{"formula": "Cu2ZnGeS2Se2", "sg": "Pmn2_1", "case": "(110) face, 10.0 Å thick film", "xc": "vdW-DF3-opt1", "E_vac − E_VBM [eV]": 5.10}
{"formula": "ordered Nb5Mo0.5W0.5", "sg": "C2/m", "xc": "HSEsol", "N(E) within ~0.4 eV of EF [states/eV per atom]": 0.996}
{"formula": "LiTl2SbCl6", "sg": "C2/m", "case": "Sn on the Sb site, 1/4 substitution", "xc": "DFT (PBEsol)", "substitution energy [eV]": -0.03}
{"formula": "VRu3", "sg": "Pm-3m", "case": "(111) surface, 6.5 Å film", "xc": "HSE06 hybrid DFT", "work function Φ [eV]": 4.81}